V₂AgTlO₆ in No. 15, (100) surface, against: SiC by band alignment (HSE06, as a correction to r²SCAN) -> HSE06 barrier height min(Φe, Φh) from SiC (cubic) -0.03 eV